First-principles data

Crystal, Symmetry, Method, Result, experiment
cubic VFe, Fd-3m, r²SCAN, density 7.24 g/cm³; energy above the lowest-energy combination of other phases 33 meV atom⁻¹; atomization energy per atom 4.73 eV/atom; D(EF) 0.32 per eV per atom, -
triclinic Ca5Mo2N7, P-1, r²SCAN, density 3.71 g/cm³; energy above the lowest-energy combination of other phases 11 meV atom⁻¹; atomization energy per atom 5.12 eV/atom, -
monoclinic La2IrO6, P2_1/c, r²SCAN, density 7.12 g/cm³; energy above the lowest-energy combination of other phases -31 meV atom⁻¹; atomization energy per atom 6.03 eV/atom, -
Si5Te6, R-3m, r2SCAN+D4, density 5.47 g/cm³; energy above the lowest-energy combination of other phases 241 meV atom⁻¹; D(EF) 0.25 per eV per atom, -
cubic Sc3PbO, Pm-3m, r2SCAN+rVV10, density 6.76 g/cm³; energy above the lowest-energy combination of other phases 99 meV atom⁻¹; atomization energy per atom 5.25 eV/atom; D(EF) 1.00 per eV per atom, -
tetragonal Li2InAlTe4, I-4, r²SCAN, density 4.36 g/cm³; energy above the lowest-energy combination of other phases -1 meV atom⁻¹; atomization energy per atom 3.10 eV/atom, -
tetragonal Pd7SbAs2, I4/mmm, r²SCAN, density 10.19 g/cm³; energy above the lowest-energy combination of other phases 20 meV atom⁻¹; atomization energy per atom 4.08 eV/atom; D(EF) 0.51 per eV per atom, -
trigonal Bi4GeTe7, P-3m1, r2SCAN+rVV10, density 7.44 g/cm³; energy above the lowest-energy combination of other phases 11 meV atom⁻¹; atomization energy per atom 2.87 eV/atom, "density = 7.638 g/cm³ (trigonal, from X-ray cell)"
orthorhombic BaRh2Ga2, Fddd, r²SCAN, density 7.44 g/cm³; energy above the lowest-energy combination of other phases -61 meV atom⁻¹; atomization energy per atom 4.47 eV/atom; D(EF) 0.06 per eV per atom, -
orthorhombic DyV2Fe10, Immm, r²SCAN, density 7.85 g/cm³; energy above the lowest-energy combination of other phases 56 meV atom⁻¹; D(EF) 0.52 per eV per atom, -
hexagonal La2Co2Cl, P-6m2, r²SCAN, density 6.02 g/cm³; energy above the lowest-energy combination of other phases -18 meV atom⁻¹; atomization energy per atom 4.56 eV/atom; D(EF) 0.60 per eV per atom, -
tetragonal Tm2Ni2In, P4/mbm, r²SCAN, density 10.02 g/cm³; energy above the lowest-energy combination of other phases 30 meV atom⁻¹; D(EF) 0.55 per eV per atom, -
trigonal Hf2(CN2)N2, P-3m1, r²SCAN, density 8.22 g/cm³; energy above the lowest-energy combination of other phases -38 meV atom⁻¹; atomization energy per atom 6.96 eV/atom, -
orthorhombic Ti3TaN2, Cmcm, r²SCAN, density 7.76 g/cm³; energy above the lowest-energy combination of other phases 64 meV atom⁻¹; atomization energy per atom 6.60 eV/atom; D(EF) 0.40 per eV per atom, -
monoclinic LuYO2(O2), Cm, r²SCAN, density 7.26 g/cm³; energy above the lowest-energy combination of other phases 17 meV atom⁻¹; atomization energy per atom 6.51 eV/atom, -
monoclinic Ca4In3Ge4, C2/m, r2SCAN+rVV10, density 5.00 g/cm³; energy above the lowest-energy combination of other phases 18 meV atom⁻¹; atomization energy per atom 3.61 eV/atom; D(EF) 0.27 per eV per atom, -
CdI2-type TiTe2, -, rev-vdW-DF2, density 6.32 g/cm³; energy above the lowest-energy combination of other phases -29 meV atom⁻¹; D(EF) 0.51 per eV per atom, "density = 6.26 g/cm³ (CdI2 type, X-ray diffraction)"
tetragonal LiIn2PS2, I-4m2, r2SCAN+rVV10, density 3.92 g/cm³; energy above the lowest-energy combination of other phases 13 meV atom⁻¹; atomization energy per atom 3.62 eV/atom, -
PdCu5Al2, P4/mmm, r²SCAN, density 7.95 g/cm³; energy above the lowest-energy combination of other phases 46 meV atom⁻¹; atomization energy per atom 4.13 eV/atom; D(EF) 0.26 per eV per atom, -
cubic ScZrTcRu, F-43m, r²SCAN, density 8.20 g/cm³; energy above the lowest-energy combination of other phases 88 meV atom⁻¹; atomization energy per atom 6.01 eV/atom; D(EF) 1.05 per eV per atom, -
CrB-type ThRu, -, r²SCAN, density 12.40 g/cm³; energy above the lowest-energy combination of other phases -113 meV atom⁻¹; atomization energy per atom 6.66 eV/atom; D(EF) 0.60 per eV per atom, -
orthorhombic KTaB2O6, Pmn2_1, r²SCAN, density 4.16 g/cm³; energy above the lowest-energy combination of other phases 13 meV atom⁻¹; atomization energy per atom 6.59 eV/atom, -
ZnTe, F-43m, r²SCAN, density 5.61 g/cm³; energy above the lowest-energy combination of other phases -402 meV atom⁻¹; atomization energy per atom 2.44 eV/atom, "density = 5645 kg/m³ (sphalerite), cohesive energy = 2.4 eV per atom"
Ag2HgGeTeSe3, P1, r2SCAN+rVV10, density 6.67 g/cm³; energy above the lowest-energy combination of other phases 20 meV atom⁻¹; atomization energy per atom 2.91 eV/atom, -
tetragonal TiTa6Mo5, P4/mmm, r2SCAN+rVV10, density 13.46 g/cm³; energy above the lowest-energy combination of other phases 30 meV atom⁻¹; atomization energy per atom 7.22 eV/atom; D(EF) 1.03 per eV per atom, -
cubic VIrBe4, F-43m, GGA-PBEsol, density 8.32 g/cm³; energy above the lowest-energy combination of other phases -32 meV atom⁻¹; D(EF) 0.53 per eV per atom, -
monoclinic Sr3CaTi4O12, C2, r2SCAN+rVV10, density 4.89 g/cm³; energy above the lowest-energy combination of other phases 11 meV atom⁻¹; atomization energy per atom 6.61 eV/atom, -
RbAg3Te2, C2/m, r2SCAN+rVV10, density 6.55 g/cm³; energy above the lowest-energy combination of other phases -19 meV atom⁻¹; atomization energy per atom 3.01 eV/atom, -
trigonal Hf3C2N, P-3m1, r²SCAN, density 13.00 g/cm³; energy above the lowest-energy combination of other phases 7 meV atom⁻¹; atomization energy per atom 7.99 eV/atom; D(EF) 0.15 per eV per atom, -
tetragonal Li2BaI4, I-42d, r²SCAN, density 4.03 g/cm³; energy above the lowest-energy combination of other phases 32 meV atom⁻¹; atomization energy per atom 3.12 eV/atom, -
Tl2GeO3, Cmc21, r²SCAN, density 7.80 g/cm³; energy above the lowest-energy combination of other phases 22 meV atom⁻¹; atomization energy per atom 4.08 eV/atom, -
FeVO4-II, -, r²SCAN, density 3.99 g/cm³; energy above the lowest-energy combination of other phases 12 meV atom⁻¹; atomization energy per atom 5.60 eV/atom, FeVO4 (phase not stated): density = 3.65 g/cm³ (crystalline phase)